DFT results

| Compound | Space group | System | Functional | Result |
|---|---|---|---|---|
| ZrTiGe2 | Cmmm | - | PET-OMAD-S (machine-learned potential) | lowest optical phonon at the zone centre (negative if imaginary) -55.02 cm⁻¹ |
| BiSbTe3 | - | two-dimensional (2D) nanosheet, +3.2% biaxial strain in its plane | PET-OMAD-S (machine-learned potential) | lowest optical phonon at the zone centre (negative if imaginary) 40.95 cm⁻¹ |
| LiH | P63/mmc | - | vdW-DF | lowest optical phonon at the zone centre (negative if imaginary) -55.07 cm⁻¹ |
| NiSnP2O8 | C2/m | - | PET-OMat-S (machine-learned potential) | lowest optical phonon at the zone centre (negative if imaginary) 123.8 cm⁻¹ |
| BaZrO3 | I4/mcm | - | SevenNet-0 (machine-learned potential) | lowest optical phonon at the zone centre (negative if imaginary) 11.82 cm⁻¹ |
| W3Mo3PtAg | Pmmm | - | PET-MAD-S 1.6 (machine-learned potential) | lowest optical phonon at the zone centre (negative if imaginary) 93.20 cm⁻¹ |
| RhCoAl2 | P4/mmm | +1.5% uniaxial strain along [100], other dimensions held | RPBE | lowest optical phonon at the zone centre (negative if imaginary) 152.1 cm⁻¹ |
| HfZrTi2O8 | Cmm2 | -1% uniaxial strain along [100] | PET-MAD-S 1.6 (machine-learned potential) | lowest optical phonon at the zone centre (negative if imaginary) -36.45 cm⁻¹ |
| RuSiS4 | Cmmm | - | PET-OMat-S (machine-learned potential) | lowest optical phonon at the zone centre (negative if imaginary) 111.4 cm⁻¹ |
| rock salt lead monosulfide | - | +1.2% shear strain between [001] and [110] | PET-MAD-S 1.6 (machine-learned potential) | lowest optical phonon at the zone centre (negative if imaginary) 70.55 cm⁻¹ |
| GeMg2Se3 | P-3m1 | - | PET-OMat-S (machine-learned potential) | lowest optical phonon at the zone centre (negative if imaginary) 54.36 cm⁻¹ |
| TaW3 | P2/m | - | SevenNet-0 (machine-learned potential) | lowest optical phonon at the zone centre (negative if imaginary) 71.80 cm⁻¹ |
| Li2TaNbO6 | R-3 | +3% biaxial strain in the (0001) plane, other dimensions held | DFT (PBE) | lowest optical phonon at the zone centre (negative if imaginary) -150.9 cm⁻¹ |
| NaLi2CuS2 | P-6m2 | - | PET-OMat-S (machine-learned potential) | lowest optical phonon at the zone centre (negative if imaginary) -133.9 cm⁻¹ |
| YGaAl2N4 | C2/m | - | PET-OMAD-S (machine-learned potential) | lowest optical phonon at the zone centre (negative if imaginary) 111.4 cm⁻¹ |
| CaMgZn4As4 | P2/m | -2.4% biaxial strain in the (001) plane | DFT (PBEsol) | lowest optical phonon at the zone centre (negative if imaginary) 66.66 cm⁻¹ |
| InAlO3 | R32 | - | DFT-LDA | lowest optical phonon at the zone centre (negative if imaginary) 155.5 cm⁻¹; mean electronic relative permittivity 4.038; long-wavelength refractive index (mean over directions) 2.010; birefringence (extraordinary less ordinary index) -0.077 |
| MgGeNAs | P3m1 | - | MACE-MPA-0 (machine-learned potential) | lowest optical phonon at the zone centre (negative if imaginary) 144.3 cm⁻¹ |
| VZn3 | Pm-3m | -3% biaxial strain in the (001) plane | WC | lowest optical phonon at the zone centre (negative if imaginary) 187.5 cm⁻¹ |
| ZnSnPAs | Pmm2 | +1% uniaxial strain along [010] | PET-OMat-S (machine-learned potential) | lowest optical phonon at the zone centre (negative if imaginary) 68.14 cm⁻¹ |
| TlGaSeTe | P-6m2 | - | PBE+D3(BJ) | lowest optical phonon at the zone centre (negative if imaginary) 18.22 cm⁻¹ |
| tetragonal hafnium(IV) oxide | - | at 3 GPa | DFT-LDA | lowest optical phonon at the zone centre (negative if imaginary) 112.8 cm⁻¹ |
| PbOS | P4/nmm | - | DFT-LDA | lowest optical phonon at the zone centre (negative if imaginary) -154.6 cm⁻¹ |
| BSbO4 | I4_1/amd | - | DFT (PBEsol) | lowest optical phonon at the zone centre (negative if imaginary) 135.5 cm⁻¹; mean electronic relative permittivity 4.530; long-wavelength refractive index (mean over directions) 2.128 |